Simulation summary

Crystal; Symmetry; Method; Density of electronic states g(E) within roughly 0.4 eV on either side of the Fermi level [states/eV per atom]
TaWMo₂N₄; P2/m, No. 10; MS2; 0.424